First-principles data

A Re(In) center in Ga1 In1 O4 Zn1 (No. 160) (ordered model, q = +1, spin moment 3 μ_B, without phonon-carrier scattering, n_def = 1×10²⁰ cm⁻³) was studied in PBEsol (partly with r2SCAN force constants) + T-matrix and Boltzmann transport (remark: the same calculation in r2SCAN missed its lab check on dopants that give free carriers; leaves out scattering by the defect's spin or reorientation; the real, disordered material conducts heat much less well), where its mean phonon-defect scattering rate from the mass change alone (0.5 THz) equals 0.0070 ns⁻¹, its mean phonon-defect scattering rate from the mass change alone (1 THz) equals 0.12 ns⁻¹, its mean phonon-defect scattering rate from the mass change alone (1.5 THz) equals 0.85 ns⁻¹, its mean phonon-defect scattering rate from the mass change alone (2 THz) equals 12 ns⁻¹, its mean phonon-defect scattering rate from the mass change alone (3 THz) equals 16 ns⁻¹ and its mean phonon-defect scattering rate from the mass change alone (4 THz) equals 22 ns⁻¹.